At the a collision-limit estimate on ωB97M(2)//PBE0-D3(BJ) level, the gas-phase reaction PEt3 → PEt2 + Et (remark: not checked against measurements) shows a log10 of an upper bound on the high-pressure rate constant in s⁻¹ at 200 °C of -13.2, a log10 of an upper bound on the high-pressure rate constant in s⁻¹ at 300 °C of -7.4 and a log10 of an upper bound on the high-pressure rate constant in s⁻¹ at 400 °C of -3.3.
At the PBE0-D3(BJ) level, the gas-phase reaction TiBr2 → TiBr + Br shows a ΔH_diss(298 K) of the bond of 413.5 kJ/mol and a reaction entropy ΔSr (298 K, 1 bar) of 118 J/(mol K).
According to HSE06 hybrid DFT, a tantalum dopant on a silicon site (Ta_Si) in 4H-SiC [P63mc] (minimum-energy configuration at every charge state) (remark: not checked against measurements) has a Fermi level above EV at which the stable charge state changes between +1 and 0, for a hydrostatic volume change of -1.5% of 2.526 eV, a Fermi level above EV at which the stable charge state changes between +1 and 0, for a hydrostatic volume change of +1.5% of 2.475 eV, a (+1/0) charge transition level above the VBM at -2% biaxial strain in the (001) plane of 2.523 eV, a (+1/0) charge transition level above the VBM at +2% biaxial strain in the (001) plane of 2.313 eV, a (+1/0) charge transition level above the VBM at -1% strain under uniaxial stress along [100], most favorable defect orientation of 2.428 eV and a (+1/0) charge transition level above the VBM at +1% strain under uniaxial stress along [100], most favorable defect orientation of 2.422 eV.
At the ωB97X-D3(BJ) level, gaseous Hf(vinyl)Cl3⁺ (doublet, cation of: trichloro(vinyl)hafnium) shows a zero-point energy of 1.160 eV.
According to r2SCAN ΔSCF on r2SCAN+rVV10 geometries, an N atom (bonded to 2 H and C, and to Si of the surface) of intact adsorbed aniline on clean CoSi2(111) surface with Si–Co–Si trilayer termination (0.91 nm⁻² coverage) (remark: not checked against measurements) has a core-level N 1s binding-energy shift (relative to N bonded to 2 H and C in gaseous aniline, after adding the adsorbate-free surface's work function) of 0.98 eV, an initial-state part of the N 1s shift (relative to N bonded to 2 H and C in gaseous aniline, after adding the adsorbate-free surface's work function) of 3.55 eV and a final-state (screening) part of the N 1s shift (relative to N bonded to 2 H and C in gaseous aniline, after adding the adsorbate-free surface's work function) of -2.57 eV.
According to rev-vdW-DF2, the reaction Al(EtCp)I* → AlI* + (EtCp)* on Al/Co-terminated CoAl(110) (remark: this method puts whole depositions too far uphill) has a ΔEr (each adsorbed species calculated separately) of 0.10 eV.
At the PBEsol ΔSCF on r2SCAN+rVV10 geometries level, a surface Ru atom (bonded to 2 H and 9 Ru, and to 2 C of the adsorbate; 0.3 Å above the adsorbate-free surface's top heavy atom) beside intact adsorbed 3-hexyne on Ru(0001) with 1 ML of H in fcc sites (0.99 nm⁻² coverage) (remark: its lab check passed, but had no case like this; at best metastable, as a reacted form is lower; a bond of the surface opens) shows a Ru 3d5/2 binding energy (referenced to the Fermi level, calibrated to one measured line) of 279.96 eV and a ruthenium 3d5/2 core-electron binding energy shift (ΔCEBE) from the same level in the substrate of -0.04 eV.
According to LAK on r2SCAN geometries, a Zn atom (bonded to 4 O; 3.83 Å from the defect) at an O vacancy (charge 0; the missing O was bonded to 3 In; nearest metals In at 1.8 Å, In at 2.3 Å, In at 2.3 Å, Ga at 3.6 Å and Zn at 3.6 Å) in low-density non-crystalline InGaZnO4 (mass density 5.53 g/cm³) (remark: such values missed their lab check; a learned potential made the glass) has a ⁶⁷Zn C_Q of 28.2 MHz.
According to rev-vdW-DF2, MoO(CH2CHCH2)/Mo(111) has a net adsorbate charge (Bader partitioning of the electron density) of -1.30 e, an adsorption-induced work function shift Δφ for a surface area of 1.2 nm² per adsorbate of -0.29 eV and an ω_max of the adsorbate (harmonic) of 3052 1/cm.
According to rev-vdW-DF2, NO adsorbed on Sc/Si-terminated ScSi(010) (axes c < a < b) (remark: this method missed its lab check on binding energies) has a harmonic free energy of adsorption at 10 Pa and 200 °C of -2.27 eV, a harmonic free energy of adsorption at 10 Pa and 300 °C of -2.03 eV and a harmonic free energy of adsorption at 10 Pa and 400 °C of -1.78 eV.
At the scalar-relativistic r2SCAN level, an isolated pair of neutral Zr and Sb atoms (lowest electronic state found, spin-unrestricted) shows a net number of unpaired electrons at 0.8 Å of 1, a net number of unpaired electrons at 0.9 Å of 1, a net number of unpaired electrons at 1 Å of 1, a net number of unpaired electrons at 1.1 Å of 1, a net number of unpaired electrons at 1.3 Å of 3 and a net number of unpaired electrons at 1.4 Å of 3.
At the one-shot HSE06 on r2SCAN+rVV10 orbitals and geometries level, an m-HfO2 (110) slab in vacuum (P21/c, 8 cation layers) (under -3% biaxial strain, clean surfaces) (remark: not checked against measurements) shows a specific surface energy (mean of both faces, relative to the equally strained crystal) of 1.66 J m⁻², a formation energy from unstrained monoclinic (P21/c) bulk of 549.1 meV per cation and an energy of the bulk counterpart under the same strain above the strain-free bulk P21/c phase of 87.1 meV per cation.
According to r2SCAN+rVV10, the reaction MoCl5 → MoCl4* + Cl* at a full inhibitor layer of CF3C2H4SH (bound by CF3C2H4SH + OH* → C3H4SF3* + H2O; 2.7 per nm²), less one molecule per cell, on amorphous Al2O3 with 7.2 OH/nm² (1.11 nm² surface unit cell) (remark: not checked against measurements; a product has no bond to the surface, and might desorb; one patch of a glass that a learned potential made; other bonds change too; the slab has a lower form) has a ΔE_rxn (separated reactants → adsorbed products) of -2.29 eV.
At the ωB97M-V//ωB97X-D3(BJ) level, gaseous Te(tBu) (name: (tert-butyl)tellurium) shows a tellurium 5p content of the orbital vacated by vertical electron removal of 97 % and an RMS radius of the vertically ionized orbital of 1.7 Å.
According to transition-state theory on rev-vdW-DF2//r2SCAN+rVV10, the reaction [C5H13O2Si]* + Ru(tmm)(CO)3 → [C5H13O2Si]Ru(tmm)(CO)2* + CO (Ru(tmm)(CO)3 = tricarbonyl(trimethylenemethane)ruthenium) at a full inhibitor layer of trimethoxy(propyl)silane (bound by Si(nPr)(OMe)3 + H* → SiC5H13O2* + CH4O; 2.0 per nm²) on amorphous TiO2 with 4.1 OH per nm² (1.46 nm² cell, gas at 10 Pa) (remark: not checked against measurements; one patch of a glass that a learned potential made; with estimated vibrations) has an Arrhenius activation energy of the gaseous product's desorption step, 250 °C of 0.16 eV and a log10 k_des (k_des in s⁻¹) for the gaseous product at 250 °C of 12.7.
At the transition-state theory on RPBE//r2SCAN+rVV10 level, the reaction Al(CH3)3(g) + NH2* → NH(Al(CH3)2)* + CH4(g) (exchange with a surface group; the two bonds swap partners) at a surface Ga atom on otherwise H-covered GaN(0001) (H on three top atoms in four, a neighbouring Ga bears H, 1.05 nm² cell) (remark: not checked against measurements; other bonds change too; the surface rearranged as it relaxed) shows a log10 of the reaction rate per free site in s⁻¹ from the gas at 1 Torr and 700 °C of -4.5, a log10 of the reaction rate per free site in s⁻¹ from the gas at 1 Torr and 900 °C of -3.8 and a log10 of the reaction rate per free site in s⁻¹ from the gas at 1 Torr and 1100 °C of -3.2.
At the transition-state theory on r2SCAN+rVV10 level, the reaction GeH4(g) + Cl* → H* + GeH3Cl(g) (exchange with a surface group; the two bonds swap partners) at a surface Si atom on Cl-terminated Si(111) (surface cell area 1.15 nm²) (remark: not checked against measurements) shows a log10 of the reaction rate per free site in s⁻¹ from the gas at 1 Torr and 400 °C of -13.3, a log10 of the reaction rate per free site in s⁻¹ from the gas at 1 Torr and 600 °C of -9.7, a log10 of the reaction rate per free site in s⁻¹ from the gas at 1 Torr and 800 °C of -7.3 and a log10 of the reaction rate per free site in s⁻¹ from the gas at 1 Torr and 1000 °C of -5.7.
At the PBE0-D4//rev-vdW-DF2 level, solid C8H20Sb2 (SMILES C[CH2][Sb]([CH2]C)[Sb]([CH2]C)[CH2]C) (molecular crystal, SG P-1, 2 f.u./primitive cell) (remark: the same calculation in rev-vdW-DF2 missed its lab check on differences between like compounds; melting and decomposition are ignored; the crystal's bond lengths may be wrong, to judge by measurements) shows a vapour pressure at 25 °C expressed as log₁₀(p/Pa) of -0.1, a vapour pressure at 50 °C expressed as log₁₀(p/Pa) of 1.3, a vapour pressure at 100 °C expressed as log₁₀(p/Pa) of 3.4, a vapour pressure at 150 °C expressed as log₁₀(p/Pa) of 5.0 and a sublimation temperature at 1 Torr vapor pressure of 342 K.
At the scalar-relativistic ωB97M-V level, a free pair of neutral cesium and rhenium atoms (lowest-energy state found, with respect to the isolated atoms) (remark: not checked against measurements) shows an interatomic potential at 0.4 Å of 8701.9 eV, an interatomic potential at 0.45 Å of 6032.2 eV, an interatomic potential at 0.5 Å of 4332.8 eV, an interatomic potential at 0.6 Å of 2401.1 eV, an interatomic potential at 0.7 Å of 1385.9 eV and an interatomic potential at 0.8 Å of 824.3 eV.
At the HSE06 ΔSCF on r2SCAN+rVV10 geometries level, a Si atom (in a molecule with no bond to the surface; bonded to N and 3 C) of intact adsorbed trimethyl(pyrrolidino)silane on α-cristobalite SiO2(101) with 4.9 single silanols per nm² (coverage 0.61 per nm²) (remark: its lab check passed, but had no case like this) shows a BE(Si 2p3/2) relative to E_vac of the surface prior to adsorption (single-line experimental calibration) of 106.06 eV and a silicon 2p3/2 core-electron binding energy shift (ΔCEBE) from the same level in the substrate of -2.63 eV.
According to r2SCAN meta-GGA, a Zn atom (neighbours O at 1.92, 1.97, 2.10 and 2.35 Å; H at 1.64 Å; nearest metal Zn at 2.78 Å; 1.64 Å from the defect) at an O vacancy holding two H (charge 0; as two H on metals; the missing O was bonded to 1 In and 3 Zn; nearest metals Zn at 1.9 Å, Zn at 1.9 Å, In at 2.1 Å, Zn at 2.2 Å and In at 3.6 Å) in amorphous InGaZnO_x (In/Ga/Zn molar ratio 5/1/6) (remark: such values missed their lab check; a learned potential made the glass) has a ⁶⁷Zn C_Q of -19.0 MHz and an electric field gradient asymmetry parameter of 0.64.
At the rev-vdW-DF2 level, solid Ga2(OSiMe3)2H4 (hypothetical molecular crystal isostructural with its aluminum counterpart, space group C2/c, 2 formula units per primitive cell) shows a crystal density of 1.524 g/cm3 and a lattice parameter along the unique axis of 6.729 Å.
According to PBEsol ΔSCF on HSE06 geometries, a Si atom (bonded to 3 N at 1.79 to 2.07 Å; 3.5 Å from the defect's centre; 6.2 Å into the amorphous Si3N4 from the interface) at an N vacancy (charge -3; 4.6 Å into the amorphous Si3N4 from the interface) in a stack of SiO2 with an underlying Si3N4 layer (remark: atoms' shifts narrowly missed their lab check; one small model of the interface; atoms move off their sites; the frozen core made Si's shifts 12% too large in test molecules; not converged with the cell's size) has a Si 2p CLS vs. mean BE inside defect-free a-Si3N4 of -2.94 eV and a silicon 2p chemical shift excluding final-state screening, referred to the average photoemission line inside the amorphous Si3N4 film without the defect of -2.74 eV.
At the HISS level, interstitial O near the a-Al2O3/a-InGa3Zn2O8 interface (1.2 Å into the amorphous Al2O3 from interface 2, bonded to 1 Ga + 1 O + 1 Zn at charge +2, bonded to 2 Al + 1 Zn at charge -2) (remark: one site in one model; includes a wider rearrangement of the stack; not converged with the cell's size; the same calculation in HSE06 missed its lab check) shows a thermodynamic charge-state transition energy (0/-2) measured from the valence band top of amorphous InGa3Zn2O8 of 2.70 eV.